Computed values

compound, case, method, remark, contact hyperfine parameter for O-17 [MHz], principal ¹⁷O HFCC (smallest in magnitude) [MHz], ¹⁷O HFC tensor principal value of intermediate magnitude [MHz], principal ¹⁷O HFCC (largest in magnitude) [MHz]
a-InGaZnO₄ at a low density of 5.53 g/cm³, "O atom (neighbours Zn at 1.87 Å (which has 4 O), In at 2.03 Å (4 O), In at 2.09 Å (4 O); 2.02 Å from the defect) at an O vacancy holding one H (charge 0; as H on metal; the missing O was bonded to 3 In and 1 Zn; nearest metals In at 1.8 Å, Zn at 2.2 Å, In at 2.5 Å, In at 2.7 Å and In at 2.8 Å)", LAK on r²SCAN geometries, not checked against measurements; a learned potential made the glass; it may ionize in a larger cell; this form is never the stable one in HSE06, -35.7, -26.0, -26.1, -55.0
amorphous oxide with a metal composition of In:Ga:Zn = 5:1:3, "O atom (neighbours Ga at 1.80 Å (which has 4 O), In at 2.16 Å (5 O), In at 2.18 Å (6 O); 3.27 Å from the defect) at an O vacancy (charge +1; the missing O was bonded to 3 In and 1 Zn; nearest metals Zn at 1.9 Å, In at 2.1 Å, In at 2.2 Å, In at 2.8 Å and Zn at 3.0 Å)", LAK on r²SCAN geometries, not checked against measurements; a learned potential made the glass; it may ionize in a larger cell; this form is never the stable one in HSE06, -61.6, -54.6, -54.9, -75.4
amorphous Ga-Zn mixed oxide with a molar Ga-to-Zn ratio of 1:2, "O atom (neighbours Zn at 1.89 Å (which has 3 O), Zn at 2.00 Å (4 O), Zn at 2.05 Å (5 O), Zn at 2.08 Å (5 O); 2.73 Å from the defect) at an O vacancy (charge +1; the missing O was bonded to 1 Ga and 3 Zn; nearest metals Zn at 1.6 Å, Zn at 1.9 Å, Zn at 2.2 Å, Ga at 3.2 Å and Zn at 3.2 Å)", DFT (r2SCAN), not checked against measurements; a learned potential made the glass; this form is never the stable one in HSE06, -57.8, -44.5, -44.7, -84.3
amorphous In-Ga mixed oxide with a molar In-to-Ga ratio of 1:1, "O atom (neighbours Ga at 1.93 Å (which has 5 O), In at 2.04 Å (5 O), In at 2.05 Å (5 O); 2.11 Å from the defect) at an O vacancy (charge +1; the missing O was bonded to 3 In; nearest metals In at 2.0 Å, In at 2.1 Å, In at 2.5 Å, Ga at 3.4 Å and In at 3.4 Å)", DFT (r2SCAN), not checked against measurements; a learned potential made the glass; this form is never the stable one in HSE06, -40.8, -32.8, -32.9, -56.7
amorphous form of Ga₂O₃, "O atom (neighbours Ga at 1.84 Å (which has 3 O), Ga at 1.94 Å (5 O), Ga at 1.99 Å (6 O); 2.9 Å from the defect) at an O vacancy (charge +1; the missing O was bonded to 3 Ga; nearest metals Ga at 1.6 Å, Ga at 1.9 Å, Ga at 2.3 Å, Ga at 3.0 Å and Ga at 3.7 Å)", HSE06 on r²SCAN geometries, not checked against measurements; a learned potential made the glass; this form is never the stable one in HSE06, -40.9, -30.6, -31.2, -61.0
amorphous Ga-Zn mixed oxide with a molar Ga-to-Zn ratio of 1:1, "O atom (neighbours Ga at 1.86 Å (which has 4 O), Ga at 1.86 Å (3 O), Zn at 2.00 Å (4 O); 2.9 Å from the defect) at an O vacancy (charge +1; the missing O was bonded to 2 Ga and 1 Zn; nearest metals Ga at 1.7 Å, Ga at 1.9 Å, Zn at 2.6 Å, Zn at 2.8 Å and Ga at 3.3 Å)", LAK on r²SCAN geometries, not checked against measurements; a learned potential made the glass; it may ionize in a larger cell; this form is never the stable one in HSE06, -80.0, -66.0, -67.0, -107
amorphous In-Ga mixed oxide with a molar In-to-Ga ratio of 1:5, "O atom (neighbours Ga at 1.89 Å (which has 4 O), Ga at 1.95 Å (3 O), Ga at 2.02 Å (5 O); 2.61 Å from the defect) at an O vacancy (charge +1; the missing O was bonded to 3 Ga; nearest metals Ga at 1.8 Å, Ga at 2.2 Å, Ga at 2.2 Å, Ga at 2.7 Å and Ga at 3.4 Å)", LAK on r²SCAN geometries, not checked against measurements; a learned potential made the glass; this form is never the stable one in HSE06, -79.0, -69.0, -69.0, -98.0
amorphous In-Ga mixed oxide with a molar In-to-Ga ratio of 3:1, "O atom (neighbours Ga at 1.84 Å (which has 3 O), Ga at 1.91 Å (4 O), In at 2.27 Å (6 O); 2.16 Å from the defect) at an O vacancy (charge +1; the missing O was bonded to 1 In and 2 Ga; nearest metals Ga at 1.7 Å, Ga at 2.2 Å, In at 2.2 Å, In at 3.2 Å and Ga at 3.2 Å)", HSE06 on r²SCAN geometries, not checked against measurements; a learned potential made the glass; this form is never the stable one in HSE06, -53.4, -40.5, -41.1, -78.5
amorphous Ga-Zn oxide (Ga:Zn = 5:1), "O atom (neighbours Ga at 1.88 Å (which has 4 O), Ga at 1.89 Å (3 O), Ga at 1.95 Å (5 O); 3.02 Å from the defect) at an O vacancy (charge +1; the missing O was bonded to 2 Ga and 1 Zn; nearest metals Ga at 1.9 Å, Ga at 2.0 Å, Zn at 2.5 Å, Ga at 3.0 Å and Ga at 3.2 Å)", LAK on r²SCAN geometries, not checked against measurements; a learned potential made the glass; this form is never the stable one in HSE06, -67.1, -58.7, -59.1, -83.5
amorphous oxide with a metal composition of In:Ga:Zn = 1:3:2, "O atom (neighbours Ga at 1.79 Å (which has 4 O), Zn at 1.88 Å (4 O), Zn at 1.97 Å (4 O); 2.54 Å from the defect) at interstitial H (charge 0; as H on metal; nearest metals Zn at 1.8 Å, Ga at 2.4 Å, Ga at 2.6 Å, Ga at 3.1 Å and Ga at 3.3 Å)", DFT (r2SCAN), a learned potential made the glass; this form is never the stable one in HSE06, -26.8, -7.6, -7.9, -64.9
amorphous oxide with a metal composition of In:Ga:Zn = 1:1:4, "O atom (neighbours Zn at 1.91 Å (which has 4 O), Zn at 1.96 Å (4 O), In at 2.05 Å (3 O); 3.22 Å from the defect) at an O vacancy (charge +1; the missing O was bonded to 1 In and 2 Zn; nearest metals Zn at 1.8 Å, In at 1.9 Å, Zn at 1.9 Å, Zn at 2.9 Å and In at 3.0 Å)", DFT (r2SCAN), not checked against measurements; a learned potential made the glass; this form is never the stable one in HSE06, -23.6, -6.4, -7.0, -57.4
amorphous oxide with a metal composition of In:Ga:Zn = 1:4:1, "O atom (neighbours Ga at 1.97 Å (which has 6 O), Ga at 2.00 Å (5 O), In at 2.11 Å (6 O), In at 2.30 Å (5 O); 3.09 Å from the defect) at an O vacancy (charge +1; the missing O was bonded to 1 In, 2 Ga and 1 Zn; nearest metals In at 2.1 Å, Ga at 2.4 Å, Zn at 2.6 Å, Ga at 2.8 Å and Zn at 3.2 Å)", HSE06 on r²SCAN geometries, not checked against measurements; a learned potential made the glass; this form is never the stable one in HSE06, -41.7, -34.3, -34.3, -56.6
amorphous In-Zn mixed oxide with a molar In-to-Zn ratio of 1:5, "O atom (neighbours Zn at 2.00 Å (which has 4 O), Zn at 2.01 Å (4 O), In at 2.14 Å (5 O), In at 2.21 Å (4 O); 2.61 Å from the defect) at an O vacancy (charge +1; the missing O was bonded to 2 In and 2 Zn; nearest metals In at 2.0 Å, Zn at 2.1 Å, In at 2.5 Å, Zn at 2.6 Å and Zn at 3.4 Å)", LAK on r²SCAN geometries, not checked against measurements; a learned potential made the glass; it may ionize in a larger cell; this form is never the stable one in HSE06, -67.5, -56.8, -57.1, -88.7
amorphous Ga-Zn oxide (Ga:Zn = 1:5), "O atom (neighbours Ga at 1.85 Å (which has 3 O), Zn at 1.96 Å (4 O), Zn at 2.02 Å (4 O); 2.94 Å from the defect) at an O vacancy (charge +1; the missing O was bonded to 1 Ga and 2 Zn; nearest metals Ga at 1.7 Å, Zn at 1.9 Å, Zn at 2.3 Å, Zn at 3.3 Å and Zn at 3.6 Å)", HSE06 on r²SCAN geometries, not checked against measurements; a learned potential made the glass; the structure isn't a minimum in HSE06; this form is never the stable one in HSE06, -36.8, -26.3, -26.9, -57.3
amorphous oxide with a metal composition of In:Ga:Zn = 1:2:1, "O atom (neighbours Ga at 2.02 Å (which has 5 O), Zn at 2.05 Å (4 O), In at 2.14 Å (6 O), Zn at 2.15 Å (5 O); 2.64 Å from the defect) at interstitial H (charge 0; as H on metal; nearest metals Zn at 1.8 Å, Ga at 2.2 Å, In at 3.2 Å, In at 3.3 Å and Ga at 3.3 Å)", HSE06 on r²SCAN geometries, a learned potential made the glass; the structure isn't a minimum in HSE06; this form is never the stable one in HSE06, -14.7, -3.3, -3.5, -37.2
amorphous In-Ga-Zn oxide (In:Ga:Zn = 2:1:3), "O atom (neighbours Ga at 1.81 Å (which has 3 O), In at 2.12 Å (6 O), Ga at 2.12 Å (5 O); 5.46 Å from the defect) at an O vacancy holding one H (charge 0; as H on metal; the missing O was bonded to 1 In and 3 Zn; nearest metals Zn at 1.9 Å, Zn at 2.2 Å, In at 2.2 Å, Zn at 2.4 Å and Zn at 3.2 Å)", LAK on r²SCAN geometries, not checked against measurements; a learned potential made the glass; it may ionize in a larger cell; this form is never the stable one in HSE06, -44.0, -31.8, -32.2, -68.0
amorphous In-Zn mixed oxide with a molar In-to-Zn ratio of 1:3, "O atom (neighbours Zn at 1.91 Å (which has 4 O), Zn at 1.92 Å (3 O), Zn at 1.98 Å (4 O), Zn at 2.03 Å (4 O); 2.33 Å from the defect) with the most spin in its sphere at an O vacancy holding two H (charge +1; as two H on metals; the missing O was bonded to 1 In and 3 Zn; nearest metals In at 1.9 Å, Zn at 2.1 Å, Zn at 2.2 Å, Zn at 2.4 Å and In at 3.3 Å)", LAK on r²SCAN geometries, a learned potential made the glass; the structure isn't a minimum in HSE06; this form is never the stable one in HSE06, -46.0, -6.0, -6.0, -125
amorphous Ga-Zn mixed oxide with a molar Ga-to-Zn ratio of 2:1, "O atom (neighbours Ga at 1.86 Å (which has 4 O), Ga at 1.89 Å (4 O), Ga at 2.20 Å (4 O); 1.62 Å from the defect) at an O vacancy (charge +1; the missing O was bonded to 3 Ga; nearest metals Ga at 1.6 Å, Ga at 1.9 Å, Ga at 2.1 Å, Zn at 3.2 Å and Ga at 3.2 Å)", LAK on r²SCAN geometries, not checked against measurements; a learned potential made the glass; this form is never the stable one in HSE06, -117, -102, -102, -146
amorphous oxide with a metal composition of In:Ga:Zn = 5:1:6, "O atom (neighbours Zn at 1.95 Å (which has 4 O), In at 2.14 Å (5 O), In at 2.14 Å (4 O); 2.79 Å from the defect) at an O vacancy holding one H (charge 0; as H on metal; the missing O was bonded to 3 In and 1 Zn; nearest metals Zn at 1.9 Å, In at 2.5 Å, Zn at 2.6 Å, In at 2.6 Å and In at 2.8 Å)", LAK on r²SCAN geometries, not checked against measurements; a learned potential made the glass; the structure isn't a minimum in HSE06; it may ionize in a larger cell; this form is never the stable one in HSE06, -54.3, -41.7, -42.2, -79.0
amorphous oxide with a metal composition of In:Ga:Zn = 1:1:2, "O atom (neighbours Ga at 1.84 Å (which has 4 O), Ga at 1.88 Å (3 O), Zn at 1.99 Å (4 O); 2.9 Å from the defect) at an O vacancy (charge +1; the missing O was bonded to 2 Ga and 1 Zn; nearest metals Ga at 1.7 Å, Ga at 2.2 Å, Ga at 3.1 Å, Zn at 3.3 Å and Zn at 3.4 Å)", HSE06 on r²SCAN geometries, not checked against measurements; a learned potential made the glass; this form is never the stable one in HSE06, -108, -96.0, -97.0, -131
amorphous oxide with a metal composition of In:Ga:Zn = 4:1:1, "O atom (neighbours Ga at 1.80 Å (which has 3 O), Zn at 1.95 Å (4 O), In at 2.19 Å (6 O); 1.92 Å from the defect) at an O vacancy holding one H (charge 0; as H on metal; the missing O was bonded to 2 In, 1 Ga and 1 Zn; nearest metals Zn at 2.0 Å, In at 2.3 Å, In at 2.3 Å, Ga at 2.3 Å and Ga at 3.3 Å)", DFT (r2SCAN), not checked against measurements; a learned potential made the glass; it may ionize in a larger cell; this form is never the stable one in HSE06, -47.9, -36.4, -36.7, -70.6
amorphous In-Ga-Zn oxide (In:Ga:Zn = 3:1:2), "O atom (neighbours Ga at 1.80 Å (which has 4 O), Zn at 1.89 Å (3 O), Zn at 2.05 Å (4 O); 2.66 Å from the defect) at an O vacancy holding two H (charge +1; as two H on metals; the missing O was bonded to 2 In, 1 Ga and 1 Zn; nearest metals In at 2.1 Å, In at 2.1 Å, Ga at 2.3 Å, Zn at 2.8 Å and Ga at 3.3 Å)", DFT (r2SCAN), a learned potential made the glass; this form is never the stable one in HSE06, -19.4, -1.6, -1.7, -54.9
amorphous oxide with a metal composition of In:Ga:Zn = 4:2:3, "O atom (neighbours Zn at 1.99 Å (which has 4 O), In at 2.06 Å (4 O), In at 2.18 Å (6 O), In at 2.18 Å (6 O); 3.22 Å from the defect) at an O vacancy (charge +1; the missing O was bonded to 3 In and 1 Zn; nearest metals Zn at 2.0 Å, In at 2.1 Å, In at 2.6 Å, In at 3.1 Å and Zn at 3.6 Å)", HSE06 on r²SCAN geometries, not checked against measurements; a learned potential made the glass; it may ionize in a larger cell; this form is never the stable one in HSE06, -42.4, -34.9, -35.0, -57.2
amorphous oxide with a metal composition of In:Ga:Zn = 1:3:6, "O atom (neighbours Zn at 1.89 Å (which has 4 O), Ga at 1.93 Å (3 O), Zn at 2.10 Å (4 O), Zn at 2.11 Å (5 O); 3.66 Å from the defect) at an O vacancy holding one H (charge 0; as H on metal; the missing O was bonded to 2 Ga and 1 Zn; nearest metals Ga at 1.8 Å, Zn at 2.0 Å, Ga at 2.4 Å, Zn at 2.5 Å and Zn at 3.1 Å)", HSE06 on r²SCAN geometries, not checked against measurements; a learned potential made the glass; it may ionize in a larger cell; this form is never the stable one in HSE06, -54.3, -41.9, -42.1, -79.0
amorphous In-Ga-Zn oxide (In:Ga:Zn = 2:3:1), "O atom (neighbours Ga at 1.83 Å (which has 4 O), Zn at 1.96 Å (3 O), In at 2.08 Å (6 O); 3.22 Å from the defect) at an O vacancy (charge +1; the missing O was bonded to 1 In, 1 Ga and 2 Zn; nearest metals Zn at 1.9 Å, Zn at 1.9 Å, Ga at 2.0 Å, In at 2.4 Å and In at 3.3 Å)", LAK on r²SCAN geometries, not checked against measurements; a learned potential made the glass; the structure isn't a minimum in HSE06; this form is never the stable one in HSE06, -58.2, -49.7, -49.8, -75.0
amorphous In-Zn mixed oxide with a molar In-to-Zn ratio of 1:2, "O atom (neighbours Zn at 1.97 Å (which has 4 O), Zn at 2.00 Å (4 O), Zn at 2.02 Å (5 O), In at 2.09 Å (4 O); 3.1 Å from the defect) at an O vacancy (charge +1; the missing O was bonded to 2 In and 2 Zn; nearest metals In at 2.0 Å, Zn at 2.1 Å, In at 2.2 Å, Zn at 2.9 Å and Zn at 3.5 Å)", LAK on r²SCAN geometries, not checked against measurements; a learned potential made the glass; it may ionize in a larger cell; this form is never the stable one in HSE06, -42.2, -35.2, -35.4, -56.0